| Crystal | Space group | Theory | Lowest ω_opt(Γ) (< 0 if imaginary) [cm^-1] |
|---|---|---|---|
| orthorhombic InAl3As4 | Pmm2 | HISS | 70.34 |